We ran r2SCAN+rVV10 on H atom adsorbed on bare GaAs(110) (at an adsorbate coverage of 0.74 per square nanometre) and found that its minimum H-As distance between adsorbate H and surface As is 1.51 Å.